Computed values

| crystal | space group | system | method | workfunction [eV] |
|---|---|---|---|---|
| monoclinic NbMoGe4(110) surface | C2/m, monoclinic | 9.3 Å thick layer | SCAN+rVV10 | 4.91 |
| Ti4CoSn | P4/mcc | (101) surface, 8.0 Å film | r²SCAN+rVV10 | 3.98 |
| orthorhombic LaPdSn2(100) surface | Cmcm, orthorhombic | 6.7 Å thick layer | HISS | 3.88 |
| rhombohedral BaNiGa2(10-10) surface | R-3m, rhombohedral | 7.2 Å thick layer | BEEF-vdW | 3.45 |